Simulation summary

Q: What does HSE06 with r2SCAN's spin-orbit shift give for the 2D heterostructure MoO$_3$/phosphorene (remark: unreliable, as it has next to no gap)?
A: The theoretical E$_g$(bottom layer) is 1.55 eV and the theoretical E$_g$(top layer) is 3.04 eV.

Task: estimate the r2SCAN+rVV10 result for P21/m V2O5(001) on Pnma Mg2SiO4(101).
Answer: W$_{sep}$ 0.657 J m⁻², minimum interfacial distance 1.96 Å and interface dipole potential 1.79 eV

Q: What does r2SCAN with HSE06 band edges give for the HfB$_2$/InGaAs$_2$ (110) interface (remark: this method failed a lab check: a barrier's change between two contacts on one III–V crystal; this method failed a lab check: a barrier's change between two nitrides or other such compounds on Si or Ge)?
A: The Schottky barrier Φ$_n$ is -0.0664 eV and the Schottky barrier Φ$_p$ is 0.585 eV.

Task: estimate the r2SCAN meta-GGA result for amorphous SiO2/HfO2 with an oxide layer of 50% Ba and 50% Ho (remark: a learned potential made the glass).
Answer: change in threshold voltage -0.842 V, thickness increase 2.82 Å and E$_{form}$ per cation w.r.t. crystalline oxide -0.800 eV